{"formula": "triclinic Na3Cu3P2Se2S6", "sg": "P1", "xc": "PBEsol", "lattice constant a [Å]": 6.180, "lattice constant b [Å]": 6.241, "c lattice constant [Å]": 8.555, "mass density [g/cm³]": 3.386, "mean nearest-neighbour distance [Å]": 2.249}
{"formula": "monoclinic BaCaAl4O8", "sg": "Pm", "case": "biaxially strained by -1.5% in the (100) plane", "xc": "HSE06", "lattice constant a [Å]": 5.665, "lattice constant b [Å]": 3.771, "c lattice constant [Å]": 7.340, "mass density [g/cm³]": 4.450, "mean nearest-neighbour distance [Å]": 1.961, "distance from calcium to the closest atom in its first coordination shell [Å]": 2.464}
{"formula": "monoclinic C2H2Cl4", "sg": "P2_1/c", "case": "at a pressure of 2 GPa", "xc": "r2SCAN+D3(BJ)", "lattice constant a [Å]": 8.422, "lattice constant b [Å]": 10.07, "c lattice constant [Å]": 11.80, "mass density [g/cm³]": 2.228, "mean nearest-neighbour distance [Å]": 1.429, "distance from carbon to the closest atom in its first coordination shell [Å]": 1.087}
{"formula": "orthorhombic Ta2Ir5Mn", "sg": "Amm2", "xc": "r2SCAN", "lattice constant a [Å]": 4.461, "lattice constant b [Å]": 5.596, "c lattice constant [Å]": 9.537, "mass density [g/cm³]": 19.22, "mean nearest-neighbour distance [Å]": 2.708}
{"formula": "rhombohedral Rb3SbF6", "sg": "R3", "case": "biaxially strained by -2% in the (0001) plane", "xc": "HSE06", "lattice constant a [Å]": 6.730, "c lattice constant [Å]": 16.13, "mass density [g/cm³]": 3.875, "mean nearest-neighbour distance [Å]": 2.340, "distance from fluorine to the closest atom in its first coordination shell [Å]": 2.065, "distance from F to its farthest first-shell neighbor [Å]": 2.301}
{"formula": "monoclinic Ba2ZnAsBi", "sg": "P2_1/m", "case": "biaxially strained by -3% in the (010) plane", "xc": "HSE06", "lattice constant a [Å]": 7.759, "lattice constant b [Å]": 4.779, "c lattice constant [Å]": 9.810, "mass density [g/cm³]": 5.947, "mean nearest-neighbour distance [Å]": 2.759, "distance from bismuth to the closest atom in its first coordination shell [Å]": 2.804}
{"formula": "C14H12N2S4", "sg": "P-1", "case": "at 2 GPa", "xc": "rVV10", "lattice constant a [Å]": 4.250, "lattice constant b [Å]": 8.670, "c lattice constant [Å]": 9.062, "mass density [g/cm³]": 1.731, "mean nearest-neighbour distance [Å]": 1.204, "distance from carbon to the closest atom in its first coordination shell [Å]": 1.084}
{"formula": "monoclinic Hg2Tl4SeS", "sg": "P2/m", "xc": "PBEsol", "lattice constant a [Å]": 7.237, "lattice constant b [Å]": 4.242, "c lattice constant [Å]": 7.857, "mass density [g/cm³]": 9.679, "mean nearest-neighbour distance [Å]": 2.973, "conventional unit cell angle β [deg]": 108.9}